First-principles data

1. PtF5 + SiH3F abstraction channel of the gas-phase PtF6 + SiH3 reaction: ωB97X-D3(BJ) Hirshfeld charge on the Pt in the first product 1.01 e, Si-F distance (new bond in the second product) 1.61 Å, Si-F Mayer bond order (new bond in the second product) 1.06, Hirshfeld charge on the Si in the second product 0.43 e